[rVV10] LiMnCl6 (C2/m), on the lattice of LiTcCl6 (remark: without LO-TO splitting): highest-frequency Γ mode without LO–TO splitting = 342 cm-1
[hybrid DFT (HSE06)] Al2GaInO6 (#148), uniaxially strained by +1% along [0001], zero transverse strain: calculated band gap Eg = 4.89 eV